Within r²SCAN+rVV10//rev-vdW-DF2, MoCl4* → MoCl3* + Cl* on Mo(321) precovered with 16.2 B/nm² (surface cell area 1.11 nm²) (remark: the same calculation in rev-vdW-DF2 missed its lab check on clean surfaces' barriers; the search may have missed a lower arrangement of the layer) is found to have an energy of the transition state relative to the gas-phase reactant of -3.46 eV and an energy of the transition state less that on the clean surface, both relative to the gas of 2.70 eV.
Within r²SCAN+rVV10//rev-vdW-DF2, *Al(CH3)2F → *Al(CH3)2 + *F over Rh(100) (remark: the same calculation in rev-vdW-DF2 missed its lab check; only an estimate, as no saddle converged; a reactant or product has no intact minimum) is found to have an energy of the transition state relative to the gas-phase reactant of -0.67 eV.
Within rev-vdW-DF2, the reaction chd* → cyclo[CH2CHCHCHCHCH]* + H* on Ru(0001) precovered with 1.3 hfac per nm² (1.59 nm² cell, chd: 1,3-cyclohexadiene, hfac: hexafluoroacetylacetonate) (remark: this method missed its lab check on clean surfaces' barriers; any barrier to entering the layer is left out) is found to have an energy of the transition state relative to the gas-phase reactant of -2.70 eV.
Ir(CH2CHCH2)3* → Ir(CH2CHCH2)2* + CH2CHCH2* on Ir(211) with 2.2 CH2CHCH2/nm² preadsorbed (surface cell area 1.82 nm²) was studied in RPBE//rev-vdW-DF2 (remark: the top lies below the separated reactants or products), where its energy of the transition state relative to the gas-phase reactant equals 1.06 eV and its energy of the transition state less that on the clean surface, both relative to the gas equals 3.76 eV.